{"formula": "VFeCo2As2", "sg": "Pmn21", "xc": "r2SCAN", "net magnetization [μB per atom]": 0.00}
{"formula": "CrFeNaO5", "sg": "C2/c", "xc": "r2SCAN+U", "mean atomic volume [Å³/atom]": 12.3}
{"formula": "Cu2Se3Si", "sg": "Imm2", "xc": "r2SCAN", "formation energy [eV atom⁻¹]": -0.35}
{"formula": "LiMgO4V", "sg": "Cmcm", "xc": "r2SCAN+rVV10", "density ρ [g/cm^3]": 3.27, "E_hull (compound itself excluded from the hull) [meV/atom]": -5, "cohesive energy per atom [eV atom⁻¹]": 5.59}